Formula; Space group; Theory; Result
monoclinic Sn4Cu4La7SrO24; Pm; DFT-r2SCAN; "electrons per atom (filled shells, La 5d) 1.1; band centre from the Fermi level (filled shells, La 5d) -3.38 eV; electrons per atom (filled shells, La 4f) 0.2; band centre from the Fermi level (filled shells, La 4f) -2.48 eV; electrons per atom (filled shells, Cu 3d) 9.2; band centre from the Fermi level (filled shells, Cu 3d) -2.61 eV"
monoclinic Cu2Y3Ge4; C2/m; DFT-r2SCAN; "electrons per atom (filled shells, Y 4d) 2.1; band centre from the Fermi level (filled shells, Y 4d) -2.55 eV; electrons per atom (filled shells, Cu 3d) 9.7; band centre from the Fermi level (filled shells, Cu 3d) -3.71 eV; electrons per atom (filled shells, Ge 4s) 1.3; band centre from the Fermi level (filled shells, Ge 4s) -9.24 eV"
monoclinic Ag2NiB2O6; C2/m; r2SCAN+U; "electrons per atom (filled shells, Ag 4d) 9.7; band centre from the valence band top (filled shells, Ag 4d) -2.05 eV; electrons per atom (filled shells, Ni 3d) 8.1; band centre from the valence band top (filled shells, Ni 3d) -2.72 eV; electrons per atom (filled shells, B 2p) 1.0; band centre from the valence band top (filled shells, B 2p) -5.01 eV"
rhombohedral EuPb3I8; R-3m; r2SCAN+rVV10; "electrons per atom (filled shells, I 5p) 5.3; band centre from the valence band top (filled shells, I 5p) -3.71 eV"
orthorhombic PdHo5Sb2; Pnma; r2SCAN+rVV10; "electrons per atom (filled shells, Sb 5p) 3.8; band centre from the Fermi level (filled shells, Sb 5p) -3.25 eV"
tetragonal Ca2BN2; I4/mmm; DFT-r2SCAN; "electrons per atom (filled shells, B 2p) 1.6; band centre from the Fermi level (filled shells, B 2p) -5.69 eV; electrons per atom (filled shells, N 2p) 4.5; band centre from the Fermi level (filled shells, N 2p) -4.95 eV"
rhombohedral TiSe2; R-3m; r2SCAN+rVV10; "electrons per atom (filled shells, Ti 3d) 2.7; band centre from the Fermi level (filled shells, Ti 3d) -2.99 eV; electrons per atom (filled shells, Se 4p) 4.5; band centre from the Fermi level (filled shells, Se 4p) -2.97 eV"
orthorhombic Ag2CsBr2Cl; Cmcm; r2SCAN+rVV10; "electrons per atom (filled shells, Cs 5p) 6.0; band centre from the valence band top (filled shells, Cs 5p) -7.07 eV; electrons per atom (filled shells, Ag 4d) 9.9; band centre from the valence band top (filled shells, Ag 4d) -2.17 eV; electrons per atom (filled shells, Br 4p) 5.6; band centre from the valence band top (filled shells, Br 4p) -1.69 eV"